{"compound": "MgLa2Te4", "space_group": "R-3m", "method": "evGW0@PBEsol", "computed lowest direct band-gap energy E_dir [eV]": 2.700}
{"compound": "AuAgK2Rb2P2", "space_group": "Pm", "system": "+1.5% biaxial strain parallel to (010), zero out-of-plane strain", "method": "r2SCAN", "energy relative to the unstrained structure [meV atom⁻¹]": 2.295, "mean in-plane stress σ∥ (positive = tensile) [GPa]": 0.824}